{"formula": "bare Cu(111)", "case": "AlCl3 adsorbed on a full inhibitor layer of butanethiol (bound by BuSH → C4H9S* + ½ H2; 6.1 per nm²), 1.48 nm² cell", "xc": "transition-state theory on r²SCAN+rVV10", "remark": "not checked against measurements; with estimated vibrations", "log10(k_des/s⁻¹) for molecular desorption at 150 °C": 12.5}
{"formula": "monoclinic (P21/c) ZrO2 with Ce on 12.5% of the cation sites, with the dopants filling adjacent cation planes in turn, normal to the polar phase's b axis", "case": "stress-free, Zr28Ce4O64 cell", "xc": "DFT-HSE06", "average clamped static dielectric constant": 21.5, "lowest principal low-frequency permittivity at constant strain, electronic plus ionic": 19.3, "intermediate principal clamped static permittivity ε^S": 21.5, "largest principal static dielectric constant at fixed strain": 23.8}
{"formula": "H-transfer step from adsorbed CH2CH2OH to the Ru(0001) surface, CH2CH2OH* → CHCH2OH* + H*", "xc": "harmonic transition-state theory on RPBE//rev-vdW-DF2", "200 °C forward rate constant, log10(k/s⁻¹)": 10.1, "300 °C forward rate constant, log10(k/s⁻¹)": 10.6, "400 °C forward rate constant, log10(k/s⁻¹)": 11.0, "log10 of the reverse rate constant in s⁻¹ at 300 °C, per site at unit coverages": 7.6}
{"formula": "beta-N4Si3", "sg": "P63/m, #176", "case": "V(N)–Al(Si) pair, charge +1, spin 1/2, on the N site with 3 Si at a mean 1.73 Å, about Cs symmetry, nucleus: N with 3 Si at 1.69 to 1.76 Å, 1.69 Å from the atom with the most spin, mean of 2 alike, the lower in isotropic coupling's size of 2 such", "xc": "PBEsol on HSE06 geometries", "remark": "this charge is never the stable one", "¹⁴N Fermi contact hyperfine constant [MHz]": 4.44, "nitrogen-14 anisotropic hyperfine parameter (A∥ − a)/2 [MHz]": 1.41, "quadrupolar coupling constant C_Q for nitrogen-14 [MHz]": -2.12, "net spin within the atom's Voronoi cell [electrons]": 0.027}
{"formula": "gas-phase dissociative electron attachment e⁻ + nPrCHO → CH3CH2CHCHO + H⁻", "case": "parent molecule: butanal", "xc": "r²SCAN-D4//ωB97X-D3(BJ)", "remark": "not checked against measurements", "thermochemical threshold at 0 K [eV]": 2.87}
{"formula": "cleavage of the Si–C bond in Si(OH)3-CH2SiH3 (model cluster for SiC or SiCO) by aqueous HF2⁻", "case": "no further explicit waters, etchant at 1 mol/L, associative path", "xc": "DLPNO-CCSD(T)/CBS//B3LYP-D4 plus ωB97M-V/SMD solvation", "remark": "this method missed its lab check; the change with temperature is unreliable; B3LYP-D4 and ωB97M-V disagree, so the saddle may be misplaced; with so few waters the separated reactants lie too high, so the etchant seems too reactive", "common logarithm of the transition-state theory (TST) rate per bond per second in 1 molar etchant at 80 °C": -5.8}
{"formula": "hydroxylated α-cristobalite SiO2(101) with 4.9 single silanols per nm²", "case": "reaction O-AlMe(OiPr)* + O → O-Al(OiPr)(CH2)* + OH (hydrogen abstraction by a radical; following O-H* + AlMe2(OiPr) → O-AlMe(OiPr)* + CH4; the grafted Al is bonded to one O and one OH of the surface), surface cell area 1.63 nm²", "xc": "RPBE//r²SCAN+rVV10", "remark": "not checked against measurements", "binding energy before reaction (negative if bound) [eV]": -0.09, "reaction energy ΔE, separated reactants → separated products [eV]": -0.21, "reaction energy to the adsorbed product state, referenced to the separated reactants, before desorption [eV]": -0.27, "energy needed to release the adsorbed product into the gas phase [eV]": 0.06}
{"formula": "hydroxylated wurtzite ZnO(0001) with 5.6 bridging OH/nm²", "case": "reaction O-H* + O-GaEt2* → (O)2GaEt* + C2H6 (later ligand exchange; following O-H* + GaEt3 → O-GaEt2* + C2H6; the grafted Ga is bonded to one O and one OH of the surface), surface cell area 1.08 nm²", "xc": "ωB97M-V//r²SCAN+rVV10", "remark": "not checked against measurements; the polar slab has an unscreened field", "ΔE_r at the best site identified, products at infinite separation [eV]": 0.66}
{"formula": "bare amorphous HfO2", "case": "aniline adsorbed, 1.19 nm² cell, gas at 10 Pa", "xc": "transition-state theory on rev-vdW-DF2//r²SCAN+rVV10", "remark": "this method missed its lab check on desorption; one patch of a glass that a learned potential made", "log10 θ_eq of the intact molecule at 250 °C, neglecting reactions": 0.0}
{"formula": "gas-phase reaction CH3CH(CH3)CH3 → CH3CHCH3 + CH3", "xc": "optB88-vdW//PBE0-D3(BJ)", "molar reaction enthalpy at 298 K [kJ mol⁻¹]": 348.9}
{"formula": "amorphous In-Ga-Zn oxide (In:Ga:Zn = 4:2:3)", "case": "O atom (bonded to 1 In, 1 Ga and 2 Zn; 2.86 Å from the defect) at an O vacancy holding two H (charge 0; as two H on metals; the missing O was bonded to 3 In; nearest metals In at 2.0 Å, In at 2.2 Å, In at 2.3 Å, Ga at 3.0 Å and Zn at 3.1 Å)", "xc": "HSE06 on r²SCAN geometries", "remark": "such values missed their lab check; a learned potential made the glass", "¹⁷O QCC (C_Q) [MHz]": 2.45}
{"formula": "amorphous InGaZnO4 with a low mass density of 5.24 g cm⁻³", "case": "Zn atom (bonded to 4 O; 2.94 Å from the defect) at an O vacancy holding one H (charge +1; as H on metal; the missing O was bonded to 1 In, 1 Ga and 1 Zn; nearest metals Ga at 1.6 Å, Zn at 2.1 Å, In at 2.5 Å, Zn at 3.0 Å and In at 3.6 Å)", "xc": "DFT-r2SCAN", "remark": "not checked against measurements; a learned potential made the glass; without the cell's charged background, about 0.2 eV higher per unit of positive charge; with the core hole its sign may differ", "Zn 1s XPS binding energy shift (initial-state approximation) referenced to the mean of all Zn sites in the defect-free film [eV]": 0.38, "Zn 1s binding energy shift in the initial-state approximation, relative to the same atom without the defect [eV]": -0.02}
{"formula": "coherent epitaxial Ti film on Zr(0001)", "case": "overlayer coverage Θ = 1 monolayer", "xc": "r²SCAN+rVV10", "remark": "the slab's magnetism may be an artefact", "work function [eV]": 3.84, "d_min between first-ML atoms and substrate Zr [Å]": 2.93, "unsigned Hirshfeld spin moment per atom in the outermost layer [μ_B]": 1.34, "top-layer d-band centroid relative to the Fermi energy [eV]": 1.01}
{"formula": "CH2CNHC on Ni(111)", "xc": "RPBE//rev-vdW-DF2", "remark": "the same calculation in rev-vdW-DF2 missed its lab check", "E_f [CH4(g)/NH3(g)/H2(g) reference] [eV]": 5.85}
{"formula": "isolated neutral Ar–As atom pair", "case": "lowest-lying state found, rV(r)/(Z_1Z_2) in atomic units", "xc": "scalar-relativistic r²SCAN", "remark": "not checked against measurements", "screening function of the repulsive pair potential at 0.2 Å": 0.258, "screening function of the repulsive pair potential at 0.25 Å": 0.197, "screening function of the repulsive pair potential at 0.3 Å": 0.153, "screening function of the repulsive pair potential at 0.35 Å": 0.122, "screening function of the repulsive pair potential at 0.4 Å": 0.0999, "screening function of the repulsive pair potential at 0.45 Å": 0.0829}
{"formula": "clean NiSi(010) (Pnma setting, b the shortest axis)", "case": "O atom (bonded to 2 H, and to Si of the surface) of intact adsorbed H2O, coverage = 0.89/nm2", "xc": "r²SCAN ΔSCF on r²SCAN+rVV10 geometries", "remark": "not checked against measurements; the thin slab distorts; the surface is metastable, as it has a lower form", "ΔBE(O 1s) vs. O bonded to 2 H in gas-phase H2O, after adding the work function Φ of the adsorbate-free surface [eV]": -0.91, "initial-state O 1s binding energy shift (vs. O bound to 2 H in gaseous H2O, work function of the adsorbate-free surface added) [eV]": 3.42, "relaxation contribution to the O 1s chemical shift relative to O bonded to 2 H in the free H2O molecule, after addition of the adsorbate-free substrate's work function [eV]": -4.33}